First-principles data

Q: What does hybrid DFT (HSE06) give for a nearest-neighbor S_N–Vac_N pair in AlN (charge +1, spin 1/2, about C1 symmetry, nucleus: Al with 3 N at 1.88 to 1.90 Å, 2.67 Å from the atom with the most spin)?
A: The ²⁷Al quadrupolar coupling constant is 9.55 MHz, the electric field gradient asymmetry parameter is 0.20, the N↑ − N↓ in the atom's Voronoi cell is 0.138 electrons, the local s-channel spin population (PAW-sphere projection) is 0.013 electrons, the integrated p spin density inside the atomic PAW sphere is 0.030 electrons and the Nd↑ − Nd↓ in the atom's PAW sphere is 0.013 electrons.

Task: estimate the r²SCAN on HSE06 geometries result for a nearest-neighbor N_O–Zn_Al pair in alpha-Al2O3 in R-3c (charge +1, spin 1/2, about C1 symmetry, nucleus: Al with 5 O at 1.86 to 1.96 Å and 1 N at 2.03 Å, 2.03 Å from the atom with the most spin) (remark: this charge is never the stable one).
Answer: ²⁷Al quadrupolar coupling constant 3.28 MHz and N↑ − N↓ in the atom's Voronoi cell -0.005 electrons